MACE-MPA-0 (machine-learned potential) predicts that Mg2Hg2S2SeTe in Cm has a shear modulus (Hill average) of 14.49 GPa, a Young's modulus (Hill average) of 38.88 GPa, a highest zone-centre vibration of the computed cell of 297.1 cm⁻¹, an energy of mixing from Hg4S2SeTe and Mg4S2SeTe in the Cm structure of 8.251 meV/atom, a Poisson's ratio (Hill average) of 0.341 and a longitudinal speed of sound in a polycrystal of 3.397 km/s.